First-principles data

ZrHfO4 (space group Pc), native O interstitial (O_{i}), spin magnetic moments of 0 and 1 μB in charge states +2 and +1, respectively, metastable in charge state +2 by DFT (r2SCAN) (remark: one charge is never the lowest (negative U); one charge would lose its carrier to a band; the host also self-traps holes; such energies were too low in their lab check) → vertical valence-band-to-defect transition energy, initial charge +2 3.04 eV